DFT results

Calculations on YReFe2Si2 (space group Cmmm) with PET-OMat-S (machine-learned potential) yield an isotropic shear modulus μ (Hill approximation) of 82.80 GPa, an E_VRH of 209.7 GPa, a Poisson's ratio (Hill) of 0.266, an aggregate compressional wave velocity V_P of 5.629 km/s, a transverse acoustic velocity v_T in polycrystalline form of 3.176 km/s and a Debye temperature (elastic) of 427.1 K.